Simulation summary

Compound, Space group, Case, Functional, Remark, Result
KSn2, Fd-3m, on the lattice of KBi2, DFT-r2SCAN, doubtful, density of states within about 0.2 eV of the Fermi level 0.986 states/eV per atom
CdZn₂O₃, Cm, -, HSE06@PBE, -, computed smallest direct gap 1.774 eV